Simulation summary

Calculations on CaZrIr4 (space group Pmma) (2 + 2 superlattice) with PBEsol yield a mean distance from Zr to its 16 nearest neighbours of 3.084 Å.